DFT (r2SCAN) run on Ba2Cu3O6 [Fmmm] finished: saturation magnetisation μ_0M_s = 0.069 T, P(EF) = 100 %
DFT (r2SCAN) run on CsLiNpO3 [Cmcm] finished: saturation magnetisation μ_0M_s = 0.33 T
DFT (r2SCAN) run on PdSnTi6 [Pm-3, no. 200] finished: saturation magnetisation μ_0M_s = 0.043 T, P(EF) = -7 %
DFT (r2SCAN) run on Ba2NpRhS6 [C2/m, no. 12] finished: saturation magnetisation μ_0M_s = 0.095 T
r2SCAN+rVV10 run on Ce2PuS6Tl3 [C2/m, no. 12] finished: saturation magnetisation μ_0M_s = 0.25 T
DFT (r2SCAN) run on Ge2La2Ni [C2/m, no. 12] finished: saturation magnetisation μ_0M_s = 0.045 T, P(EF) = 38 %
DFT (r2SCAN) run on Ta2NbMn9 [P1] finished: saturation magnetisation μ_0M_s = 0.29 T, P(EF) = 16 %
DFT (r2SCAN) run on Cr3FeV4 [P4/mmm, no. 123] finished: saturation magnetisation μ_0M_s = 0.16 T, P(EF) = -55 %
DFT (r2SCAN) run on AuNi5Pt4 [P4/mmm, no. 123] finished: saturation magnetisation μ_0M_s = 0.51 T, P(EF) = -63 %
DFT (r2SCAN) run on CuLa2Si3 [Imm2, no. 44] finished: saturation magnetisation μ_0M_s = 0.032 T, P(EF) = 7 %
DFT (r2SCAN) run on Co3Nb2Ni3 [Pmmm, no. 47] finished: saturation magnetisation μ_0M_s = 0.089 T, P(EF) = -89 %
DFT (r2SCAN) run on OSc5 [C2/c, no. 15] finished: saturation magnetisation μ_0M_s = 0.076 T, P(EF) = 4 %